Simulation summary

| Compound | Case | Theory | Remark | Result |
|---|---|---|---|---|
| amorphous In-Ga-Zn oxide (In:Ga:Zn = 1:1:2) | Zn atom (bonded to 4 O; 3.27 Å from the defect) at interstitial H (charge -1; as a hydroxyl; nearest metals Zn at 2.5 Å, Zn at 2.6 Å, Ga at 2.7 Å, In at 2.9 Å and Zn at 3.0 Å) | r2SCAN | such values missed their lab check; a learned potential made the glass; metals trap two of the electrons, and in HSE06 such forms are almost never as stable as charge +1; includes a lasting rearrangement of the glass | ⁶⁷Zn NQCC (C_Q) 22.2 MHz; electric field gradient asymmetry parameter 0.35 |
| amorphous Ga-Zn oxide (Ga:Zn = 1:2) | Zn atom (bonded to 4 O; 2.70 Å from the defect) at interstitial H (charge -1; as a hydroxyl; nearest metals Zn at 2.5 Å, Zn at 2.6 Å, Ga at 2.7 Å, Zn at 2.7 Å and Ga at 2.7 Å) | LAK on r2SCAN geometries | such values missed their lab check; a learned potential made the glass; metals trap two of the electrons, and in HSE06 such forms are almost never as stable as charge +1; includes a lasting rearrangement of the glass | ⁶⁷Zn NQCC (C_Q) 28.8 MHz |
| a-In–Ga–Zn–O with cation ratio In:Ga:Zn = 5:1:3 | Zn atom (bonded to 5 O; 3.35 Å from the defect) at an O vacancy (charge 0; the missing O was bonded to 1 In, 1 Ga and 1 Zn; nearest metals Ga at 1.4 Å, Zn at 1.6 Å, In at 2.1 Å, Zn at 3.3 Å and Zn at 3.4 Å) | HSE06 on r2SCAN geometries | such values missed their lab check; a learned potential made the glass | ⁶⁷Zn NQCC (C_Q) 13.6 MHz |
| amorphous In-Zn-O with In:Zn = 1:1 | Zn atom (neighbours O at 1.95, 1.96, 2.05 and 2.18 Å; H at 1.83 Å; nearest metal Zn at 2.76 Å; 1.83 Å from the defect) at an O vacancy with one H 4.6 Å away (charge -1; as H on metal; the missing O was bonded to 3 In and 1 Zn; the metals nearest to the vacant site are In at 1.7 Å, In at 2.3 Å, In at 2.5 Å, In at 2.5 Å and Zn at 3.5 Å) | LAK on r2SCAN geometries | such values missed their lab check; a learned potential made the glass; it may ionize in a larger cell; metals trap two of the electrons, and in HSE06 such forms are almost never as stable as charge +1 | ⁶⁷Zn NQCC (C_Q) -11.5 MHz; electric field gradient asymmetry parameter 0.81 |
| amorphous In-Zn-O with In:Zn = 1:5 | Zn atom (bonded to 4 O; 2.85 Å from the defect) at two interstitial H from a split H2 (charge 0; as one H on metal and a hydroxyl; the metals nearest to either H are Zn at 1.6 Å, Zn at 2.4 Å, Zn at 2.5 Å, In at 2.6 Å and In at 2.7 Å) | HSE06 on r2SCAN geometries | such values missed their lab check; a learned potential made the glass; includes a lasting rearrangement of the glass | ⁶⁷Zn NQCC (C_Q) 10.0 MHz |
| amorphous In-Zn-O with In:Zn = 1:2 | Zn atom (bonded to 3 O; to 4 O without the defect; 1.62 Å from the defect) at an O vacancy (charge 0; the missing O was bonded to 1 In and 2 Zn; nearest metals Zn at 1.6 Å, Zn at 1.6 Å, In at 1.9 Å, Zn at 3.3 Å and Zn at 3.4 Å) | LAK on r2SCAN geometries | such values missed their lab check; a learned potential made the glass | ⁶⁷Zn NQCC (C_Q) 30.9 MHz |
| amorphous In-Zn oxide (In:Zn = 1:3) | Zn atom (with a share of the trapped electrons; neighbours O at 1.96, 2.01 and 2.01 Å; nearest metal Zn at 2.80 Å; 1.48 Å from the defect) at an O vacancy (charge 0; the missing O was bonded to 1 In and 3 Zn; nearest metals Zn at 1.5 Å, Zn at 1.5 Å, In at 2.1 Å, Zn at 2.5 Å and Zn at 3.0 Å) | HSE06 on r2SCAN geometries | such values missed their lab check; a learned potential made the glass; it may ionize in a larger cell; the sign means little, as η is near 1 | ⁶⁷Zn NQCC (C_Q) -9.5 MHz; electric field gradient asymmetry parameter 0.87 |
| amorphous Ga-Zn-O with Ga:Zn = 1:5 | Zn atom (bonded to 4 O; 3.91 Å from the defect) at an O vacancy (charge +2; the missing O was bonded to 4 Zn; nearest metals Zn at 2.1 Å, Zn at 2.6 Å, Zn at 2.7 Å, Zn at 2.8 Å and Zn at 3.4 Å) | LAK on r2SCAN geometries | such values missed their lab check; a learned potential made the glass | ⁶⁷Zn NQCC (C_Q) -8.0 MHz |